First-principles data

SiBiSe$_{3}$ (R$\bar{3}$, rhombohedral) / PET-OMat-S+D3(BJ) (machine-learned potential) (remark: without LO-TO splitting) / maximum zone-center phonon frequency (no LO-TO splitting): 533 cm-1
Rh$_{7}$Al (Fm$\bar{3}$m, cubic) / GFN1-xTB (tight binding) (remark: without LO-TO splitting) / maximum zone-center phonon frequency (no LO-TO splitting): 276 cm-1